formula & space group & theory & result \\
\hline
InBS$_{2}$ & R$\bar{3}$m, no. 166 & r2SCAN meta-GGA & mean Bader charge (In) 0.67 e; mean Bader charge (B) 1.63 e; mean Bader charge (S) -1.15 e \\
La6Zn5Si & Cmmm & r2SCAN meta-GGA & mean Bader charge (La) 1.17 e; mean Bader charge (Zn) -1.05 e; mean Bader charge (Si) -1.77 e \\
Pd$_{5}$TeSe$_{8}$ & Cm, no. 8 & r2SCAN meta-GGA & mean Bader charge (Pd) 0.27 e; mean Bader charge (Te) 0.20 e; mean Bader charge (Se) -0.19 e \\
BaCuAuP & P4/nmm, no. 129 & r2SCAN meta-GGA & mean Bader charge (Ba) 1.30 e; mean Bader charge (Cu) 0.25 e; mean Bader charge (Au) -0.43 e; mean Bader charge (P) -1.11 e \\